Within r²SCAN, the (100) surface of Cr5Ge3 [I4/mcm] (ending in Cr over Ge) is found to have a surface energy of 1.19 J/m².
Within r²SCAN, a (001)-oriented tetragonal Cu3Sn surface [No. 139] (terminated by a half-occupied layer of CuSn, with 2 Cu beneath) is found to have a surface energy of 1.26 J/m².